Simulation summary

We ran ωB97X-D3(BJ) on CuCl + HCOOH → Cu(HCOO) + HCl (gas-phase protonolysis) and found that its Cu-O bond length in the first product (bond formed by the reaction) is 2.08 Å, its Mayer's bond order for the new copper-oxygen bond in the first-listed product is 0.78, its partial atomic charge (Hirshfeld) on Cu in product 1 is 0.48 e, its newly formed H–Cl bond distance in product 2 is 1.28 Å and its Mayer's bond order for the new hydrogen-chlorine bond in the second-listed product is 0.99.
When gaseous Cu(dmae)2 (dmae: 2-dimethylaminoethoxo) is calculated with PBE0-D3(BJ), the interatomic distance between the central copper atom and the oxygen atom of the ligand is 1.865 Å, the interatomic distance between the central copper atom and the nitrogen atom of the ligand is 2.063 Å, the central Cu atomic charge from intrinsic atomic orbitals is 1.18 e and the QTAIM charge on the central Cu is 1.10 e.
When gaseous Cu(OAc)2⁺ (singlet, cation of: bis(acetato)copper) is calculated with ωB97X-D3(BJ), the distance from the copper centre to a ligand oxygen atom is 1.847 Å, the smallest O–Cu–O bond angle is 70 deg and the largest O–Cu–O bond angle is 180 deg.
When gaseous Cu(hfac)(PH3) (hfac: hexafluoroacetylacetonato) is calculated with PBE0-D3(BJ), the interatomic distance between the central copper atom and the oxygen atom of the ligand is 1.964 Å, the interatomic distance between the central copper atom and the phosphorus atom of the ligand is 2.119 Å, the central Cu atomic charge from intrinsic atomic orbitals is 0.66 e and the QTAIM charge on the central Cu is 0.59 e.